Simulation summary

* amorphous 3:2:1 indium-gallium-zinc oxide, O atom (bonded to 3 In and 1 Ga; 3.91 Å from the defect) at an O vacancy holding one H (charge -1; as H on metal; the missing O was bonded to 3 In and 1 Ga; nearest metals Ga at 2.0 Å, In at 2.3 Å, In at 2.3 Å, In at 2.8 Å and Zn at 3.5 Å): HSE06 on r2SCAN geometries (remark: such values missed their lab check; a learned potential made the glass; it may ionize in a larger cell; metals trap two of the electrons, and in HSE06 such forms are almost never as stable as charge +1; includes a lasting rearrangement of the glass; the sign means little, as η is near 1) ¹⁷O quadrupole coupling constant (C_Q) 1.43 MHz
* amorphous 2:2:1 indium-gallium-zinc oxide, In atom (with a share of the trapped electrons; neighbours O at 2.15, 2.17, 2.20 and 2.34 Å; nearest metal In at 2.85 Å; 2.62 Å from the defect) at interstitial H (charge -1; as a hydroxyl; nearest metals Ga at 2.4 Å, In at 2.6 Å, In at 2.6 Å, In at 2.6 Å and In at 2.9 Å): HSE06 on r2SCAN geometries (remark: such values missed their lab check, which had only other elements; a learned potential made the glass; it may ionize in a larger cell; metals trap two of the electrons, and in HSE06 such forms are almost never as stable as charge +1) ¹¹⁵In quadrupolar coupling constant C_Q 148 MHz, EFG tensor asymmetry 0.27
* beta-Si3N4, C-for-N substitution complexed with a C-for-N substitution, charge -1, spin 1/2, on the N site with 3 Si at a mean 1.73 Å and the N site with 3 Si at a mean 1.73 Å, about C3h symmetry, nucleus: Si with 4 N at 1.70 to 1.74 Å, 4.3 Å from the atom with the most spin, mean of 3 alike: r2SCAN on HSE06 geometries (remark: this charge is never the stable one) net unpaired spin inside the atomic Voronoi polyhedron -0.001 electrons
* amorphous 1:3:2 indium-gallium-zinc oxide, O atom (neighbours Ga at 1.84 Å (which has 4 O), Ga at 1.88 Å (3 O), Ga at 2.18 Å (5 O); 2.96 Å from the defect) at an O vacancy (charge +1; the missing O was bonded to 3 Ga; nearest metals Ga at 1.7 Å, Ga at 1.9 Å, Ga at 2.2 Å, Ga at 3.4 Å and Ga at 3.5 Å): r²SCAN (remark: not checked against measurements; a learned potential made the glass; this form is never the stable one in HSE06) ¹⁷O a_iso -46.1 MHz, principal value of A(¹⁷O) with the smallest magnitude -28.1 MHz, principal ¹⁷O hyperfine coupling constant of intermediate magnitude -28.2 MHz, ¹⁷O hyperfine principal value (largest in magnitude) -82.0 MHz
* Cl-covered InP(110) at a coverage of 12.2 Cl atoms/nm², starting from the clean surface, removal of one surface atom as PCl3(g), 1.47 nm² surface cell: RPBE//r2SCAN+rVV10 (remark: not checked against measurements; a rebuilt layer, which a real surface needn't reach; an upper bound) energy of removal at the most favourable site found, using surface ligands where any are needed 0.35 eV
* N_O defect in a-In-Ga-Zn-O with a cation ratio of In:Ga:Zn = 5:1:3, on the oxygen site formerly bound to zinc at 1.99 and 2.12 Å and to indium at 2.08 and 2.19 Å, Fermi energy at the conduction band edge, with respect to ½N2 and ½O2: HSE (remark: a learned potential made the glass; not checked against measurements, and a related check on crystals missed; a single hole may be bound too weakly; one site in one model; may include the glass's own relaxation) E^f (q = 0) 4.56 eV
* pseudomorphic Pb overlayer on Mo(100): GGA-PBEsol (remark: the same calculation in r2SCAN+rVV10 missed its lab check on wetting) ΔE per atom for adding monolayer 1 from unstrained bulk metal (< 0 for wetting) -1.17 eV, formation energy per atom of monolayer 2 relative to the unstrained bulk metal 0.04 eV, excess surface energy of the monolayer-covered substrate over the bare substrate, bulk-metal reference -1.92 J/m^2, E_buried − E_overlayer per film atom, for the first monolayer under the top substrate layer 3.52 eV
* amorphous SiOCN with 11 at.% H (Si40O40N18C10H14 model), reaction Si-C + H2 → Si-H + H-C of one molecule with one Si-C bond, one typical site, d(Si–C) = 1.84 Å, ∠Si–C–X = 106°, 113° and 114° to this bond, attacked Si coordination 1 O + 2 N + 1 C, leaving C coordination 2 H + 2 Si: PBE0-D3(BJ) on r2SCAN+rVV10 geometries (remark: the same calculation in r2SCAN+rVV10 missed its lab check on reaction energies; the glass is a bond-switching model) overall reaction energy from the free gas molecule and guest-free glass to the product (negative if downhill) 1.53 eV
* COOH(ads) → CO2(ads) + H(ads) on Si-terminated C54-phase TiSi2(111): rev-vdW-DF2 transition-state O–H bond length for the bond being broken 1.46 Å, absolute value of the transition-state imaginary frequency, frozen slab 1056 cm⁻¹, Q_ads^TS (Bader, net) -1.33 e, zero-point energy contribution to the forward activation barrier -0.20 eV
* Pd5Cu5B2 (F-43m), r2SCAN structure: HSE06 + Boltzmann transport with a constant mean free path (remark: not checked against measurements) three-axis average of the transverse orbital MR at a field-mean free path product of 100 T nm 4.4 %, three-axis average of the transverse orbital MR at a field-mean free path product of 1000 T nm 73 %, longitudinal Lorentz-force magnetoresistance Δρ/ρ0 (three-axis mean, B × mean free path = 100 T nm) 0.98 %, longitudinal Lorentz-force magnetoresistance Δρ/ρ0 (three-axis mean, B × mean free path = 1000 T nm) 11 %
* gas-phase reaction MoOF4 → MoF4 + O: PBE0-D3(BJ) (remark: not checked against measurements) enthalpy of reaction at 298 K 552.5 kJ mol⁻¹, reaction entropy at 298 K and 1 bar 169 J/(mol K)
* P_S point defect in suspended monolayer GaS: dielectric-dependent range-separated hybrid r2SCAN most stable charge state for EF at midgap -1 e, upper end of the range of stable charges 1 e, most negative stable charge state -1 e
* decomposition of surface-bound MoOF2 to surface-bound MoF2 and oxygen adatom on Mo(321): harmonic transition-state theory on rev-vdW-DF2 (remark: this method missed its lab check on barriers) log10(kf/s⁻¹) at 200 °C 7.2, log10(kf/s⁻¹) at 300 °C 8.2, log10(kf/s⁻¹) at 400 °C 8.9, log10 of the reverse rate constant in s⁻¹ at 300 °C, per site at unit coverages 6.2
* gas-phase reaction Bi(CF3)Cl2 → BiCl2 + CF3: a collision-limit estimate on PBE0-D3(BJ) (remark: not checked against measurements) log10 of the upper limit to the high-pressure-limit rate constant (s⁻¹) at 200 °C -0.4, log10 of the upper limit to the high-pressure-limit rate constant (s⁻¹) at 300 °C 3.0, log10 of the upper limit to the high-pressure-limit rate constant (s⁻¹) at 400 °C 5.3
* Si-N hydrolysis reaction, assisted by H2PO4⁻, in aqueous etching of silicon nitride (modeled as a Si(NH2)2(OH)-NHSiH3 cluster), 3 extra explicit H2O, [etchant] = 1 M, associative pathway: ωB97M-V/SMD//B3LYP-D4 (remark: this method missed its lab check) electronic energy of the sixth intermediate relative to the separated reactants (adduct) -85.8 kJ/mol, electronic energy of the seventh transition state relative to the separated reactants (H transfer) -65.4 kJ/mol, electronic energy of the seventh intermediate relative to the separated reactants (adduct) -92.9 kJ/mol, electronic energy of the eighth transition state relative to the separated reactants (Si-N breaks) -72.6 kJ/mol, Eel(product complex) − Eel(separated reactants) -134.3 kJ mol⁻¹
* a Ge dangling bond (backed by two Ge and one O) near the interface of GeO2 on Ge(001), 0.9 Å into the Ge from interface 1, total charge 0, reaction: Ge-H + H2O → Ge-OH + H2: RPBE (remark: one path at one site in one model; an end point may not be fully relaxed; more than one step, with one saddle converged; the path dips below its start; not checked against measurements) forward activation energy 0.69 eV